First-principles data

film of Ta5Si3(110) (I4/mcm) on C(110) (Fd-3m)
functional: r2SCAN+rVV10 with HSE06 band edges
remark: this method failed a lab check: a barrier's change between two metals on one substrate
electron barrier: 4.29 eV
hole barrier: 1.02 eV

Sc2C(0001) (P-3m1)/Mo3Si(111) (Pm-3n) interface
functional: r2SCAN+rVV10
work of separation: 3.28 J/m²
shortest distance across: 2.74 Å
contact potential: -0.422 eV

Nb(110) (Im-3m)/Cu2HgSiTe4(001) (I-42m) interface
functional: r2SCAN+rVV10
shortest distance across: 2.68 Å
interface dipole: 0.136 eV

Ta5N6(10-12) (P63/mcm)/WC(11-20) (P-6m2) interface
functional: r2SCAN+rVV10
work of separation: 3.45 J/m²
shortest distance across: 2.09 Å
contact potential: -1.36 eV

MoP(10-10) (P-6m2)/MoSi2(001) (I4/mmm) interface, fit 4
functional: r2SCAN+rVV10
work of separation: 2.41 J/m²
shortest distance across: 2.26 Å
contact potential: 0.803 eV

Au(100) (Fm-3m)/Cu2WS4(001) (I-42m) interface
functional: r2SCAN+rVV10
remark: this method failed a lab check: work of separation
work of separation: 0.661 J/m²

Rh(111) (Fm-3m)/PdSb2(111) (Pa-3) interface, fit 2
functional: r2SCAN+rVV10
work of separation: 2.87 J/m²
shortest distance across: 2.61 Å
contact potential: 0.692 eV

film of Cu(100) (Fm-3m) on B6P(10-11) (R-3m), fit 2
functional: r2SCAN+rVV10 with HSE06 band edges
remark: this method failed a lab check: a barrier's change between two metals on one substrate
electron barrier: 1.57 eV
hole barrier: 1.63 eV

YTaO4(001) (P2/c)/La2O3(01-11) (P-3m1) stack, fit 3
functional: r2SCAN+rVV10 with HSE06 band edges
valence offset (film less substrate): -0.755 eV
conduction offset (film less substrate): -0.396 eV

Fm-3m CaF2(111) on Fm-3m Tl2PtCl6(111)
functional: r2SCAN+rVV10 with HSE06 band edges
valence offset (film less substrate): -2.02 eV
conduction offset (film less substrate): 4.91 eV

Bi2O3(10-1) (P21/c)/Cu3TaS4(100) (P-43m) interface
functional: r2SCAN+rVV10
shortest distance across: 2.01 Å

film of HoTl(110) (Pm-3m) on ZnTe(110) (F-43m)
functional: r2SCAN+rVV10 with HSE06 band edges
remark: this method failed a lab check: a barrier's change between two metals on one substrate; 4f levels left out
electron barrier: 0.917 eV
hole barrier: 1.12 eV

tetragonal Ba6Ga2O10 (space group I4/m, tetragonal)
functional: r²SCAN
density: 5.80 g/cm³
energy above competing phases: 28 meV/atom
cohesive energy: 5.12 eV/atom

Cmcm YSi(010) on R-3m Sb(0001)
functional: r2SCAN+rVV10
work of separation: 1.22 J/m²
shortest distance across: 2.68 Å
contact potential: -1.76 eV

bilayer As2S3
functional: r2SCAN+rVV10
remark: this method failed a lab check: work of separation
work of separation: 0.264 J/m²

Sb(0001) on SiO2(100) (rutile structure)
functional: r2SCAN+rVV10
remark: this method failed a lab check: a work of adhesion's change between two substrates
work of separation: 0.210 J/m²
work of adhesion (at most twice the metal's surface energy): 0.211 J/m²
contact angle: 107 degrees